First-principles data

pyridine adsorbed on hydroxylated monoclinic ZrO2(-111), with 4.5 bridging OH per nm², undissociated, 0.75 molecules/nm² by RPBE-D3//r2SCAN+rVV10 (remark: not checked against measurements) => E$_{ads}$ (negative for stable adsorption) -1.03 eV
attack of aqueous F⁻, accompanied by NH$_4$⁺, on SiO$_2$ (modeled by the Si(OH)F$_2$-OSiH$_3$ cluster) with rupture of the Si–O bond, 1 M pre-complexed etchant, +3 explicit H2O, associative route by DLPNO-CCSD(T)/CBS//B3LYP-D4 plus ωB97M-V/SMD solvation (remark: this method missed its lab check) => ΔG(separated reactants → adduct IM3) at 25 °C 40.7 kJ mol⁻¹, Gibbs free energy of the product complex relative to the separated reactants at 25 °C -2.2 kJ mol⁻¹
SiO$_2$ (amorphous, 4.1 surface OH per nm²), C atom (in C7H9O2Si; bonded to 2 C and Si) of the adsorbed product of the step O-SiPh(OMe)2* + H2O → O-SiPh(OH)(OMe)* + MeOH (earlier: SiPh(OMe)3 binds at O-H and loses OMe as MeOH), coverage 0.69 × 10¹⁴ cm⁻² by r2SCAN ΔSCF on r2SCAN+rVV10 geometries (remark: its lab check passed, but had no case like this; one small patch, and a learned potential made the glass; the surface is metastable, as it has a lower form; the product may have lower forms) => C 1s XPS binding energy referred to the vacuum level of the surface before adsorption and calibrated to a single measured peak 289.59 eV
gas-phase ion-pair formation e⁻ + Rh(MeCp)(C4H6) → Rh(C4H6)⁺ + MeCp⁻ + e⁻, ligand: butadiene by r2SCAN-D4//ωB97X-D3(BJ) (remark: not checked against measurements) => thermochemical onset at 0 K 9.02 eV
isolated neutral Se–Br diatomic system, lowest-lying state found, measured from the free-atom dissociation limit by scalar-relativistic r2SCAN (remark: not checked against measurements) => potential energy of interaction with the atoms 1.3 Å apart 40.01 eV, potential energy of interaction with the atoms 1.4 Å apart 25.04 eV, potential energy of interaction with the atoms 1.5 Å apart 14.98 eV, potential energy of interaction with the atoms 1.6 Å apart 8.282 eV, potential energy of interaction with the atoms 1.8 Å apart 1.064 eV, potential energy of interaction with the atoms 2 Å apart -1.756 eV
O dangling bond (backed by one Si) near the interface of SiO2 on Si(111), 4.2 Å into the a-SiO$_2$ from interface 1 by r2SCAN (remark: one site in one model; shallow levels aren't counted; the defect moves or rebonds away from this site; a metastable neutral radical may be missing) => charge state of lowest formation energy over the whole Si band gap 1 e
an isolated pair of neutral N and Bi atoms, lowest electronic state found, classical scattering by the repulsive part of the potential, by centre-of-mass energy by scalar-relativistic r2SCAN (remark: not checked against measurements) => σ$_m$ at 100 eV 3.32 Å², σ$_m$ at 300 eV 1.96 Å², σ$_m$ at 1000 eV 0.981 Å², σ$_m$ at 3000 eV 0.461 Å²
Me2AlCl on bare Cu(110), undissociated, 0.93 molecules/nm² by r2SCAN+rVV10 => substrate deformation energy E$_{def}$,sub 0.12 eV, molecular deformation energy on adsorption 1.59 eV, interaction energy of the strained adsorbate and surface in the distortion/interaction analysis -3.73 eV, E$_{ads}$,nl (nonlocal dispersion part of the adsorption energy) -0.52 eV
ligand redistribution HfI$_4$(g) + Al(CH$_3$)$_3$(g) → Hf(CH$_3$)I$_3$(g) + Al(CH$_3$)$_2$I(g) by transition-state theory with Eckart tunneling on PBE0-D3(BJ)//ωB97X-D3(BJ) (remark: not checked against measurements; a lower saddle may exist; one step's saddle wasn't found in DFT; overstated, as the saddle lies below the reactants) => log10 rate constant (cm3 molecule-1 s-1, 100 °C, high-P limit) -15.4, log10 rate constant (cm3 molecule-1 s-1, 200 °C, high-P limit) -15.2, log10 rate constant (cm3 molecule-1 s-1, 300 °C, high-P limit) -15.0, log10 rate constant (cm3 molecule-1 s-1, 400 °C, high-P limit) -14.8
wurtzite ZnO:Ga with 8.33% cation-site substitution and 4.17% of cation sites vacant for charge compensation, zero external stress, random alloy modelled by one Zn$_{42}$Ga$_4$O$_{48}$ SQS, no domain walls by HSE06 (remark: the same calculation in r2SCAN+rVV10 missed its lab check) => d$_{33}$ 10.7 pm/V, d$_{31}$ -5.0 pm/V, d$_{15}$ -9.8 pm/V, substrate-clamped piezoelectric response d33,f along c 6.00 pm/V
H/Si(111) (1 ML, on-top sites), ordered monolayer of the alkene C13H26 (Si-H* + R-CH=CH2 → Si-CH2CH2R*, R = undecyl) by r2SCAN+rVV10 on rev-vdW-DF2 geometries (remark: this kind of calculation missed its lab check) => surface density that minimises the energy per adsorbed molecule (3.13, 3.91 and 5.21 compared) 3.91 molecules/nm²
underdense amorphous InGaZnO$_4$ of density 4.75 g/cm³, O atom (bonded to 1 In, 1 Ga and 2 Zn; to 1 In, 1 Ga and 1 Zn without the defect; 2.97 Å from the defect) at interstitial H (charge +1; as a hydroxyl; nearest metals Ga at 2.4 Å, In at 2.6 Å, Zn at 2.8 Å, Ga at 3.2 Å and Zn at 3.3 Å) by LAK on r2SCAN geometries (remark: such values missed their lab check; a learned potential made the glass) => nuclear quadrupole coupling constant C_Q of ¹⁷O 2.38 MHz
strontium-doped tetragonal ZrO$_2$ (space group P42/nmc) with Sr on 3.12% of its cation sites and compensating vacancies on 1.56% of its O sites, on a (111) polar-phase template at +2% epitaxial strain, in its own energetically favored orientation, one Zr$_{31}$SrO$_{63}$ quasirandom configuration by r2SCAN+rVV10 (remark: not checked against measurements; the tetragonal cell is distorted, and is tetragonal only on average) => pseudocubic lattice parameter, shortest axis 5.135 Å, length of the middle pseudocubic axis 5.139 Å, pseudocubic long-axis length 5.226 Å
β-Si3N4(0001) with 6.0 NH2 and 6.0 NH per nm², band of the scissor of NH2 bonded to Mo and Si (one mode per cell) at the reacting site after the step Mo(CO)6 → Mo(CO)5* + CO, 1.5 nm² cell by PBEsol (remark: such values missed their lab check in r2SCAN+rVV10; the product may have lower forms) => harmonic frequency 1527 cm⁻¹
SiO$_2$ glass with six Si atoms per OH group (represented by Si$_{36}$O$_{75}$H$_6$), one CO2 molecule by r2SCAN+rVV10 (remark: not checked against measurements; the glass is a bond-switching model) => dissolution energy at the most favourable site (referenced to the free gas, negative for binding, 5-cell median) -0.53 eV, zero-point-corrected solution energy at the lowest-energy site (gas-phase reference, negative when bound, median over 5 cells) -0.50 eV
NH$_2$/H-terminated AlN(10$\bar{1}$0) (one NH$_2$ on each top-layer Al, one H on each top-layer N), C atom (in C4H10Al; bonded to 2 H, C and Al; one of 2 alike) of the adsorbed product of the step N-H* + AlEt3 → N-AlEt2* + C2H6, coverage 1.08 × 10¹⁴ cm⁻² by HSE06 ΔSCF on r2SCAN+rVV10 geometries (remark: not checked against measurements; the product may have lower forms) => C 1s CLS (ref. C bonded to 2 H, C and Al in AlEt3 gas) -1.61 eV
the gas-phase dissociative electron attachment e⁻ + PtMe3(OH) → PtMe2(OH)⁻ + CH3 by r2SCAN-D4//ωB97X-D3(BJ) (remark: not checked against measurements) => thermochemical onset at 0 K -0.08 eV
RuAl (Pm-3m), Zr on Al's site by PBEsol (remark: not checked against measurements) => E$_f$ − E$_f$,min for Zr sites, Ru-rich limit bounded by zero native defect formation energy 0.00 eV, E$_f$ − E$_f$,min for Zr sites, Al-rich limit bounded by zero native defect formation energy 0.00 eV, E$_f$ − E$_f$,min for Zr sites at mid-range chemical potentials 0.00 eV
elementary step CH$_3$C(CH$_3$)NCH* → CH$_3$C(CH$_3$)NC* + H* at the Ni/Si-terminated (111) surface of NiSi by harmonic transition-state theory on optB88-vdW//rev-vdW-DF2 (remark: the same calculation in rev-vdW-DF2 missed its lab check on barriers) => log₁₀ of the forward rate constant k$_f$ (s⁻¹) at 200 °C 0.0, log₁₀ of the forward rate constant k$_f$ (s⁻¹) at 300 °C 2.1, log₁₀ of the forward rate constant k$_f$ (s⁻¹) at 400 °C 3.7, base-10 logarithm of the per-site reverse rate constant in s⁻¹ at 300 °C and unit coverages 2.2
tetragonal (P42/nmc) Hf0.5Zr0.5O2 with Ti on 6.25% of the cation sites, clamped to the polar phase's (111) plane at +2% biaxial strain, in its own lowest orientation, one quasi-random Hf15Zr15Ti2O64 cell by r2SCAN+rVV10 (remark: not checked against measurements; the tetragonal cell is distorted, and is tetragonal only on average) => pseudocubic lattice parameter, shortest axis 5.050 Å, length of the middle pseudocubic axis 5.103 Å, pseudocubic long-axis length 5.235 Å
O vacancy near the interface of monoclinic HfO$_2$ with its (001) face on amorphous SiO$_2$, 4.6 Å into the amorphous SiO2 from interface 2, at a site bonded to 2 Si, Fermi level at the VBM of monoclinic HfO2, against O2 molecules by HSE06 (remark: one site in one model; not converged with the cell's size; not checked against measurements) => formation energy, charge state +2 1.89 eV
Pbcn-phase ZrO$_2$ with Sc and Ta substituting 12.5% and 12.5% of the cations, respectively, cell and ions relaxed to zero stress, single Zr$_{24}$Sc$_4$Ta$_4$O$_{64}$ SQS cell by r2SCAN+rVV10 => CN_eff(Sc) 5.8, mean bond length around Sc 2.108 Å, CN_eff(Zr) 5.7, mean bond length around Zr 2.092 Å, CN_eff(Ta) 5.7, mean bond length around Ta 1.982 Å
Te⁺ + OH⁻ ion-pair channel in electron collisions with gas-phase Te(OH) by r2SCAN-D4//ωB97X-D3(BJ) (remark: not checked against measurements) => thermochemical onset at 0 K 10.02 eV
substrate-free 1L-InSe with one adsorbed Bi atom by rev-vdW-DF2 => q at E$_F$ = E$_{VBM}$ + E$_g$/2 1 e
gas-phase dissociation NiCp(OH)⁻ → NiCp + OH⁻ by ωB97M-V//ωB97X-D3(BJ) (remark: not checked against measurements; the double hybrid and the other functionals disagree) => dissociation energy at 0 K 3.30 eV
aluminum (Fm$\bar{3}$m), freestanding [111]-oriented nanowire, 1.58 nm in diameter,, 85 atoms per unit cell, T = 300 K, transport along the wire axis by r2SCAN (remark: not checked against measurements) => ballistic conductance 17.3 G₀, ballistic conductance per unit cross-sectional area 0.686 ×10¹⁵ S/m², bulk-normalized ballistic conductance per area 0.488, relative conductivity σ/σ$_{bulk}$ (constant-τ approximation, same τ for both) 0.284
reaction Al(CH3CH(CH2)CH3)3(g) + 1/2 [NiCl2]2(g) → Ni(s) + Al(CH3CH(CH2)CH3)Cl2(g) + 2 CH3C(CH2)CH3(g) + H2(g) by rev-vdW-DF2 (remark: this method missed its lab check, putting depositions too far uphill) => reaction energy (electronic) -1.72 eV, thermodynamic driving force as ΔG of reaction at 200 °C, each gas at 1 bar -3.67 eV, thermodynamic driving force as ΔG of reaction at 300 °C, each gas at 1 bar -4.02 eV, thermodynamic driving force as ΔG of reaction at 400 °C, each gas at 1 bar -4.36 eV
α-aluminum oxide (R$\bar{3}$c), Ge atom occupying an Al lattice site (Ge$_{Al}$), charge -1, atom: Al with 6 O at 1.90 to 1.93 Å, 2.8 Å from the defect by PBEsol ΔSCF on r2SCAN geometries (remark: such values missed their lab check, which had only other elements) => change in aluminum 2p binding energy from its perfect-crystal value -0.58 eV
I2 adsorbed on Al-terminated Al3Ta(110) by rev-vdW-DF2 (remark: some starts fell apart, so it may be short-lived) => change in zero-point energy upon adsorption 0.01 eV, adsorbate net charge from Bader charge analysis -0.83 e, ΔΦ upon adsorption (1 adsorbate per 1.4 nm²) 1.27 eV, highest adsorbate normal-mode frequency (harmonic approximation) 125 cm⁻¹
Al$_3$Li (Pm$\bar{3}$m), Cl substituting for Li in an off-center position by RPBE (remark: not checked against measurements) => E$_f$ − E$_f$,min for Cl sites, Al-rich limit bounded by zero native defect formation energy 0.84 eV, E$_f$ − E$_f$,min for Cl sites, Li-rich limit bounded by zero native defect formation energy 1.29 eV, E$_f$ − E$_f$,min for Cl sites at mid-range chemical potentials 1.07 eV
Ge (Fd-3m) substitutionally doped with 1.4×10²¹ cm⁻³ Al (3.12 at.%), periodic dopants in the neutral charge state, undoped r2SCAN lattice vectors, spin-orbit effects omitted, bottom of the conduction band taken at L by r2SCAN (remark: not checked against measurements) => ΔE$_V$ on doping (host-core aligned) 0.125 eV, retained spectral weight at the valence band maximum (VBM) 97 %, aluminum character of the valence band edge 2.3 %, CBM energy of the doped crystal relative to the pristine CBM, after alignment at the host cores 0.131 eV, CBM spectral weight 94 %, Al character of the CBM 1.2 %
interstitial Ru in amorphous TiO$_2$, +4 charge state, average over supercells by HSE06 on r2SCAN geometries (remark: not checked against measurements; a learned potential made the glass; a lower path may be missing) => diffusion barrier for 10 Å of travel starting at the global-minimum site 3.25 eV